When GaIn3Te2Se2 (R3m) is calculated with r2SCAN+rVV10, the ΔE_f is -0.5 eV atom⁻¹.